Crystal  System  Method  Remark  Soft-mode frequency along a [cm-1]  Soft-mode frequency along b [cm-1]  Soft-mode frequency along c [cm-1]  Soft-mode share of the ionic permittivity along a  Soft-mode share of the ionic permittivity along b  Soft-mode share of the ionic permittivity along c
4-formula-unit SrTiO3 perovskite supercell with 1 In substituted for Ti and 1 F for O  lowest-energy config. found, stress = 0, SG P1, pseudocubic a ≤ b ≤ c  DFT-PBEsol  the same calculation in r2SCAN+rVV10 missed its lab check; the cell is polar, so this may be a frozen ferroelectric's response; omits the quantum motion that keeps real SrTiO3 non-polar  94  60  112  0.19  0.11  0.10
(Bi, Ta) co-doped anatase TiO2 (1 Bi_Ti + 1 Ta_Ti in 8 f.u.)  space group P1, fully optimized lattice, most stable atomic arrangement found, axes referred to ideal anatase with a ≤ b  DFT (LDA)  the same calculation in r2SCAN+rVV10 missed its lab check; the cell is polar, so this may be a frozen ferroelectric's response  230  34  331  0.31  0.21  0.14
Ruddlesden-Popper phase Ca3Ti2O7  (001) film at -2% biaxial strain, space group Cmc21, the ideal Ruddlesden-Popper cell's axes a ≤ b  DFT-PBEsol  the same calculation in r2SCAN+rVV10 missed its lab check; the cell is polar, so this may be a frozen ferroelectric's response; r2SCAN+rVV10 missed a lab check of how strain shifts anatase's soft mode  115  115  217  0.17  0.17  0.18
8-formula-unit anatase TiO2 cell containing 1 substitutional Al_Ti and 1 interstitial H_i  space group P1, fully optimized lattice, most stable atomic arrangement found, axes referred to ideal anatase with a ≤ b  r2SCAN+rVV10  this method missed its lab check  202  154  352  0.18  0.16  0.31
perovskite SrTiO3 with 2 Y for Sr and 1 Sr vacancy in 4 formula units  lowest arrangement found, stress-free, space group Pm, pseudocubic axes a ≤ b ≤ c  DFT-PBEsol  the same calculation in r2SCAN+rVV10 missed its lab check; the cell is polar, so this may be a frozen ferroelectric's response; omits the quantum motion that keeps real SrTiO3 non-polar  102  280  129  0.15  0.28  0.38
(Al, Sb) co-doped anatase TiO2 (4 Al_Ti + 4 Sb_Ti in 8 f.u.)  minimum-energy configuration among those examined, no residual stress, sp. gr. P2/c, anatase parent-cell axes (a ≤ b)  r2SCAN+rVV10  this method missed its lab check  322  322  249  0.14  0.14  0.11
rutile-phase TiO2 containing 2 Al in place of Ti and 1 vacant O site per 8 formula units  fully strained (001) epilayer on RuO2, lowest-energy configuration sampled, SG Cm, axes as in ideal rutile, a ≤ b  DFT-PBEsol  the same calculation in r2SCAN+rVV10 missed its lab check; r2SCAN+rVV10 missed a lab check of how strain shifts anatase's soft mode; undoped rutile TiO2 comes out much too soft  264  264  123  0.12  0.12  0.19
SrTiO3 (perovskite, 4 f.u. cell, 1 Hf in place of Ti)  (111)-oriented P1 film, misfit strain um = 0%, pseudocubic lattice vectors ordered a ≤ b ≤ c  DFT-PBEsol  the same calculation in r2SCAN+rVV10 missed its lab check; for one orientation of the dopants; the cell is polar, so this may be a frozen ferroelectric's response; r2SCAN+rVV10 missed a lab check of how strain shifts anatase's soft mode; omits the quantum motion that keeps real SrTiO3 non-polar  90  92  52  0.13  0.19  0.13